Formula, Space group, Functional, Remark, Result
Fe4NiLa5O15, "C2/m, no. 12", r2SCAN+U, -, average La Bader charge 2.15 e; average Ni Bader charge 1.36 e; average Fe Bader charge 1.90 e; average O Bader charge -1.31 e
ZnRh4Sr2Sb3, "P-4m2, no. 115", r²SCAN, "metallic, and in good metals electrons carry most of the heat", B/G 3.71; speed of longitudinal sound waves 4.23 km/s; shear-wave speed cs 1.89 km/s; Debye velocity 2.13 km/s; Debye temperature TD 229 K; minimum lattice thermal conductivity κ_min 0.58 W/mK
Al4Ga5Ag2, "C2/m, no. 12", r²SCAN, -, small-sphere absorption in water over the 400–700 nm range 3.9 μm²/μm³; small-sphere absorption in water over the 700–1350 nm range 1.1 μm²/μm³
CePI, "C2/m, no. 12", r2SCAN+rVV10 shifted to the HSE06 gap, -, n(0) 2.82; high-frequency dielectric constant ε∞ 7.97; refractive index at 589 nm 3.30; long-wavelength birefringence 0.312; birefringence Δn at 589 nm 1.060; optical absorption edge at 1 μm⁻¹ (direct transitions only) 1.26 eV
C6H8MnN10O2, "Aea2, no. 41", r2SCAN+rVV10, -, Mn-site Vzz 2.40 ×10²¹ V/m²; electric field gradient asymmetry η at the manganese nucleus 0.22; abs(CQ) for Mn 19.2 MHz; Mn NQR frequency ν_NQR (highest line) 5.70 MHz; O-site Vzz -14.0 ×10²¹ V/m²; electric field gradient asymmetry η at the oxygen nucleus 0.49
AuCu4Pt, "Pmmm, no. 47", r²SCAN, -, average imaginary part of the interband relative permittivity (800–2500 nm) 39
HfTaMoO6, P-31c, r2SCAN+U, -, m*_DOS (electrons) 5.2 m0; CB effective density of states at 300 K 3e+20 per cm³; separation between the lowest conduction band and the next one of the same spin 0.00 eV; effective mass (holes) 13 m0; hole DOS mass mdh 19 m0; effective DOS Nv (T = 300 K) 2e+21 per cm³
TmEr2K3O6, "C2/m, no. 12", r²SCAN, -, number of 2p electrons per oxygen atom in filled states 5.0; DOS-weighted average of E − E_VBM over occupied O 2p states -1.14 eV
Ga3ZnBa6, "P21/m, no. 11", r²SCAN, -, average volume per atom 36.8 A^3/atom
Sn2Ni2La, "P21/m, no. 11", r²SCAN, -, resistivity–mean free path product along the worst axis 21.0 ×10⁻¹⁶ Ω m²
Sn2(BF4)F3, Pnma, HSE06, -, calculated smallest direct gap 5.41 eV; calculated band gap including spin-orbit coupling 5.37 eV; calculated lowest direct bandgap including spin-orbit interaction 5.37 eV
PuTlRbSe3, "P21/m, no. 11", r2SCAN+rVV10, -, hole DOS mass mdh 4.8 m0; effective DOS Nv (T = 300 K) 2.6e+20 per cm³; VB1–VB2 splitting in the spin channel of the VBM 0.05 eV
SnLi2RbF8, "P-1, no. 2", r²SCAN, -, average electron effective mass 24.00 m0
lead silicofluoride (PbSiF6), "R-3m, no. 166", r²SCAN, -, in-plane (ab) electron effective mass 0.80 m0; electron effective mass me* along the c direction 0.95 m0
Rh4FeY2B4, "Fmmm, no. 69", r²SCAN, -, number of 4d electrons per yttrium atom in filled states 1.9; centre of gravity of the occupied Y 4d states with respect to the Fermi energy -3.11 eV; number of 3d electrons per iron atom in filled states 6.9; centre of gravity of the occupied Fe 3d states with respect to the Fermi energy -1.74 eV; number of 4d electrons per rhodium atom in filled states 8.2; centre of gravity of the occupied Rh 4d states with respect to the Fermi energy -3.57 eV
AlLa2Si, "P21/m, no. 11", r²SCAN, -, resistivity–mean free path product along the worst axis 194 ×10⁻¹⁶ Ω m²
PtPdS2, "Pmna, no. 53", r²SCAN, -, hole eff. mass (c direction) 0.63 m0; effective mass of holes in the b direction 0.98 m0; mh* along a 2.2 m0
UGaI6, "C2/m, no. 12", r2SCAN+rVV10, -, largest sphere-integrated spin magnetic moment 1.86 μ_B
TeSO4, Ima2, r²SCAN, -, hole eff. mass (c direction) 2.5 m0; mh* along a 4.9 m0; effective mass of holes in the b direction 7.1 m0
Yb4O4Se3, "C2/m, no. 12", r²SCAN, -, number of 5d electrons per ytterbium atom in filled states 1.2; centre of gravity of the occupied Yb 5d states with respect to the Fermi energy -3.69 eV; number of 4f electrons per ytterbium atom in filled states 13.2; centre of gravity of the occupied Yb 4f states with respect to the Fermi energy -1.75 eV; number of 2p electrons per oxygen atom in filled states 4.9; centre of gravity of the occupied O 2p states with respect to the Fermi energy -3.49 eV
Ti8O2N3, "C2/m, no. 12", r²SCAN, -, Drude plasma energy ħΩ_p 2.57 eV; root-mean-square Fermi velocity 2.28 ×10⁵ m/s; ρλ 17.8 ×10⁻¹⁶ Ω m²; minimum plasma frequency 2.21 eV; maximum plasma energy ħω_p 2.95 eV; ρ0λ along the best axis 13.9 ×10⁻¹⁶ Ω m²
Ga3ZnCu, "C2/m, no. 12", r²SCAN, -, reflectance at 450 nm 80 %; reflectance at 550 nm 78 %; reflectance at 633 nm 79 %; reflectance at 650 nm 79 %
Cu2RhSe4, P2/m, r²SCAN, "metallic, and in good metals electrons carry most of the heat", B/G 2.95; speed of longitudinal sound waves 4.07 km/s; shear-wave speed cs 1.96 km/s; Debye velocity 2.21 km/s; Debye temperature TD 246 K; minimum lattice thermal conductivity κ_min 0.62 W/mK
K2CuSbCl6, P1, r2SCAN+rVV10, -, number of 3p electrons per potassium atom in filled states 6.0; DOS-weighted average of E − E_VBM over occupied K 3p states -13.52 eV; number of 3d electrons per copper atom in filled states 9.8; DOS-weighted average of E − E_VBM over occupied Cu 3d states -0.66 eV; number of 5s electrons per antimony atom in filled states 1.9; DOS-weighted average of E − E_VBM over occupied Sb 5s states -8.29 eV